Calculated properties

## α-CTa2
PW91 results
N(E) within ~0.2 eV of EF: 0.240 states/eV per atom

## FeNi2O3 in P-3m1, No. 164, +0.8% biaxial strain in the (10-10) plane
r2SCAN+rVV10 results
remark: not the ground state
N(E) within ~0.2 eV of EF: 0.440 states/eV per atom
degree of spin polarisation around EF: -100 %
largest local magnetic moment (spin contribution): 3.733 μ_B

## CuInTe2 in P4/mmm, No. 123
PBE results
N(E) within ~0.2 eV of EF: 0.466 states/eV per atom
mean Fermi velocity ⟨vF⟩: 7.269 10⁵ m/s

## C4HfMo2Ti in C2/m, No. 12, -1% uniaxial strain along [010]
r2SCAN results
N(E) within ~0.2 eV of EF: 0.292 states/eV per atom
E_strain: 1.679 meV per atom
uniaxial stress (tension positive): -5.219 GPa

## AsPTa2 in Imm2, No. 44, +2.25% uniaxial strain along [100], other dimensions held
PBEsol results
remark: doubtful
N(E) within ~0.2 eV of EF: 0.146 states/eV per atom

## GePb2Si5 in Cm, No. 8, -3% uniaxial strain along [010], other dimensions held
r2SCAN+rVV10 results
N(E) within ~0.2 eV of EF: 0.073 states/eV per atom

## AgInTe2 in P-42_1m, No. 113
LDA results
remark: doubtful
N(E) within ~0.2 eV of EF: 0.287 states/eV per atom

## CsOSeTi in Pmm2, No. 25
PBEsol results
N(E) within ~0.2 eV of EF: 0.488 states/eV per atom
mean Fermi velocity ⟨vF⟩: 1.893 10⁵ m/s
degree of spin polarisation around EF: 91.37 %
largest local magnetic moment (spin contribution): 0.544 μ_B

## Ba2MoO6Zr in Fm-3m, No. 225, -1.2% uniaxial strain along [111]
PBEsol results
N(E) within ~0.2 eV of EF: 0.377 states/eV per atom
degree of spin polarisation around EF: 21.35 %
E_strain: 1.415 meV per atom
uniaxial stress (tension positive): -2.568 GPa

## Cr2IP in Pmn2_1, No. 31, +2% uniaxial strain along [001], other dimensions held
PBE results
N(E) within ~0.2 eV of EF: 0.668 states/eV per atom
largest local magnetic moment (spin contribution): 3.110 μ_B
E_strain: 1.846 meV per atom
uniaxial stress (tension positive): 1.586 GPa

## fcc Rh
rSCAN results
N(E) within ~0.2 eV of EF: 1.261 states/eV per atom
mean Fermi velocity ⟨vF⟩: 6.315 10⁵ m/s

## CuO in P4_2/mmc, No. 131
revPBE results
N(E) within ~0.2 eV of EF: 0.559 states/eV per atom
mean Fermi velocity ⟨vF⟩: 2.949 10⁵ m/s